Calculated properties

PBE+D3(BJ) predicts that LiAg2Cd [P4/mmm] has a near-Fermi-level density of states (DOS, window half-width ≈ 0.2 eV) of 0.301 states/eV per atom and an average electron speed at the Fermi level of 10.49 10⁵ m/s.
DFT-PBEsol gives a (001) film of HfZrSi2 (about 12 Å thick (on the ordered crystal's own axes), with Sc for the outermost Zr) a near-Fermi-level density of states (DOS, window half-width ≈ 0.2 eV) of 0.606 states/eV per atom.
DFT-PBE predicts that a (11-20)-oriented surface of anti-CdI2-type Ag2F (6.1 Å thick) has a near-Fermi-level density of states (DOS, window half-width ≈ 0.2 eV) of 0.139 states/eV per atom.
PBE+D3(BJ) gives an atomically thin sheet of WReSe4 [Cm] (N = 2 layers) a near-Fermi-level density of states (DOS, window half-width ≈ 0.2 eV) of 0.395 states/eV per atom.
DFT (LDA) gives ZnSiCS [R3m] a near-Fermi-level density of states (DOS, window half-width ≈ 0.2 eV) of 0.221 states/eV per atom and an average electron speed at the Fermi level of 3.411 10⁵ m/s.
DFT-PBE gives the (100) surface of PdNiSi2 [Pmn21] (5.1 Å film) (remark: doubtful) a near-Fermi-level density of states (DOS, window half-width ≈ 0.2 eV) of 0.390 states/eV per atom.
DFT-PBEsol predicts that fluorite-type CoSi2 [Fm-3m] has a near-Fermi-level density of states (DOS, window half-width ≈ 0.2 eV) of 0.339 states/eV per atom and an average electron speed at the Fermi level of 7.551 10⁵ m/s.
rVV10 gives the (100) surface of MnP-type ZrTe [Pnma] (11.1 Å film) a near-Fermi-level density of states (DOS, window half-width ≈ 0.2 eV) of 0.867 states/eV per atom.
DFT-PBE predicts that the (0001) surface of Lu [P63/mmc] (16.1 Å film) has a near-Fermi-level density of states (DOS, window half-width ≈ 0.2 eV) of 2.150 states/eV per atom.
DFT-PBEsol predicts that TiPdSi2 [P21/m] has a near-Fermi-level density of states (DOS, window half-width ≈ 0.2 eV) of 0.333 states/eV per atom.
DFT-PBE predicts that a (010)-oriented surface of Nb2AsP [Imm2] (5.1 Å thick) has a near-Fermi-level density of states (DOS, window half-width ≈ 0.2 eV) of 0.895 states/eV per atom.
rSCAN predicts that a (0001)-oriented surface of Pt2Si3 [P63/mmc] (6.0 Å thick) (remark: doubtful) has a near-Fermi-level density of states (DOS, window half-width ≈ 0.2 eV) of 0.296 states/eV per atom.